DFT results

* bare Ru(0001), reaction RuO4 → RuO4* (between the inhibitors) at a full inhibitor layer of 1-hexyne (bound by BuCCH → C6H9* + ½ H2; 6.3 per nm²), less one molecule per cell,, 1.57 nm² cell: optB88-vdW//r2SCAN+rVV10 (remark: not checked against measurements) reaction energy (from the separated reactants to the adsorbed products) -1.90 eV
* OH-terminated amorphous HfO2 (6.7 OH nm⁻²), reaction [C3H4F3S]* + HfCl4 → Cl* + [C3H4F3S]HfCl3 at a full inhibitor layer of CF3C2H4SH (bound by CF3C2H4SH + OH* → C3H4SF3* + H2O; 3.3 per nm²), less one molecule per cell,, 1.19 nm² surface unit cell: r2SCAN+rVV10 (remark: not checked against measurements; one patch of a glass that a learned potential made) reaction energy (from the separated reactants to the separated products) 0.66 eV
* Cu (111), bare, reaction HfCp(OMe)3 → Hf(C5H5)(OMe)2* + OMe* (HfCp(OMe)3 = (cyclopentadienyl)trimethoxohafnium) at a full inhibitor layer of butanethiol (bound by BuSH → C4H9S* + ½ H2; 6.1 per nm²), less one molecule per cell,, 1.48 nm² surface unit cell: optB88-vdW//r2SCAN+rVV10 (remark: not checked against measurements; a product has no bond to the surface, and might desorb; includes a rearrangement of the surface; the inhibitors move aside, over an unknown barrier) reaction energy (from the separated reactants to the adsorbed products) 0.85 eV
* native-oxide model for ruthenium consisting of a disordered RuO2 layer on Ru(0001) with 3.8 OH per square nanometre, reaction C5H7O2* + H2O → Hacac + OH* at a full inhibitor layer of acetylacetone (enol) (bound by Hacac + OH* → C5H7O2* + H2O; 2.5 per nm²), 1.57 nm² surface unit cell: r2SCAN+rVV10 (remark: this method missed its lab check on layers' densities and losses; one patch of a glass that a learned potential made) reaction energy (from the separated reactants to the separated products) 0.62 eV, reaction energy (from the separated reactants to the separated products, with the surface annealed) 0.48 eV
* OH-terminated amorphous SiO2 (4.1 OH nm⁻²), reaction O-H* + Ru(EtCp)2 → O-Ru(EtCp)* + EtCpH (Ru(EtCp)2 = bis(ethylcyclopentadienyl)ruthenium) at a full inhibitor layer of (dimethylamino)dimethyl(octyl)silane (bound by SiMe2(nOct)(NMe2) + H* → SiC10H23* + C2H7N; 2.8 per nm²), less one molecule per cell,, 1.45 nm² surface unit cell: rev-vdW-DF2//r2SCAN+rVV10 (remark: not checked against measurements; one patch of a glass that a learned potential made; the reference layer relaxed to a lower form; the slab has a lower form) reaction energy (from the separated reactants to the adsorbed products) 0.98 eV
* TiN(111) + 1 ML O (next-layer N sites) + 1/3 ML H (on O), reaction Ru(cymene)(chd) → Ru(cymene)* + chd (with further changes of bonds; Ru(cymene)(chd) = (1,3-cyclohexadiene)(p-cymene)ruthenium), 0.93 nm² surface unit cell: rev-vdW-DF2//r2SCAN+rVV10 (remark: not checked against measurements; other bonds change too) reaction energy (from the separated reactants to the adsorbed products) 0.28 eV, reaction energy (from the separated reactants to the separated products) 0.86 eV, desorption energy of the gaseous product 0.58 eV
* bare W(110), reaction Hf(NMe2)4 → Hf(NMe2)3* + NMe2* (Hf(NMe2)4 = tetrakis(dimethylamido)hafnium) at a full inhibitor layer of aniline (bound by aniline → C6H6N* + ½ H2; 2.7 per nm²), less one molecule per cell,, 1.48 nm² cell: r2SCAN+rVV10 (remark: not checked against measurements) reaction energy (from the separated reactants to the adsorbed products) -0.27 eV
* amorphous MoO3 with 4.1 OH per nm² (a model of molybdenum's native oxide), carrying the product of Mo(cht)(CO)3 → Mo(cht)(CO)2* + CO, reaction Mo(cht)(CO)2* + H2 → Mo(cht)(CO)(H2)* + CO, 1.46 nm² surface unit cell: HSE06-D3(BJ)//r2SCAN+rVV10 (remark: not checked against measurements; one patch of a glass that a learned potential made; the precursor's own reaction is doubtful) reaction energy (from the separated reactants to the separated products) 0.84 eV
* Si(100)(2×1) saturated with one OH/H pair per dimer (all OH on one side of the row), reaction O-H* + Hf(NEtMe)4 → O-Hf(NEtMe)3* + HNEtMe (Hf(NEtMe)4 = tetrakis(ethylmethylamido)hafnium), 1.18 nm² surface unit cell: r2SCAN+rVV10 (remark: not checked against measurements) reaction energy (from the separated reactants to the adsorbed products) -2.57 eV, reaction energy (from the separated reactants to the separated products) -1.66 eV, desorption energy of the gaseous product 0.91 eV
* Mo (110), bare, reaction [C4H7O]* + MoF6 → F* + [C4H7O]MoF5* at a full inhibitor layer of butanal (bound by butanal → C4H7O* + ½ H2; 5.9 per nm²), 1.54 nm² surface unit cell: rev-vdW-DF2//r2SCAN+rVV10 (remark: not checked against measurements; other bonds change too) reaction energy (from the separated reactants to the adsorbed products) -0.34 eV